First-principles data

According to r²SCAN+D3(BJ), a sheet of WMo2S3Se3 [Cm] (1 layer) (remark: doubtful) has an ionisation energy of 5.62 eV.

According to DFT-PBEsol, a SnGe(10-10) slab [P6₃mc] (H-capped slab of thickness 3.7 Å) has an ionisation energy of 4.83 eV.

At the PBE0@PBE level, an AlGaN₂(11-20) slab [P3m1] (4.7 Å slab) shows an ionisation energy of 6.74 eV.

At the HSE06@PBE level, a 2D form of Ga₈Se₅TeS₂ (remark: doubtful) shows an ionisation energy of 5.93 eV.